1. trigonal TaSiC$_{2}$ [P3m1]: DFT (PBE) mean atomic volume 12 Å^3/atom
2. rutile TiO2 [P42/mnm], +1.5% uniaxial strain along [001]: DFT (PBE) calculated minimum direct band gap 1.862 eV [experiment: unstrained TiO2 (rutile, P42/mnm): smallest direct gap = 3.2 eV]
3. tetragonal GeSn$_{5}$N$_{8}$ [I$\bar{4}$]: PET-MAD-S 1.6 (machine-learned potential) bulk modulus B$_{0}$ 113 GPa
4. lithium niobate-type TiFeO$_{3}$, +2.4% [0001] uniaxial strain: DFT (PBE) ⟨ε$_{⊥}$⟩ -0.789 %
5. vacancy-ordered double perovskite rubidium hexachlorotitanate [Fm$\bar{3}$m]: DFT (r2SCAN) calculated density 2.883 g/cc, mean nearest-neighbor separation 2.613 angstrom, a 9.980 angstrom, Ti-site bond length averaged over the 6 nearest neighbours 2.351 angstrom [experiment: density = 2.92 g/cm³ (298 K), a = 9.92 Å (K2PtCl6 type)]
6. ScF3 [Pnma]: AM05 calculated minimum direct band gap 5.768 eV
7. monoclinic InAu$_{7}$O$_{4}$ (indium gold oxide) [C2/m]: DFT (PBE) formation energy 0.0 eV per atom
8. monoclinic Nb$_{4}$AlN$_{5}$ (niobium aluminum nitride) [C2/m], -2% biaxial strain parallel to (100): DFT (r2SCAN) a 10.53 angstrom, unit-cell parameter b 2.999 angstrom, c-axis lattice parameter 7.339 angstrom, calculated density 7.646 g/cc, mean nearest-neighbor separation 2.083 angstrom, distance from aluminum to the closest atom in its first coordination shell 1.958 angstrom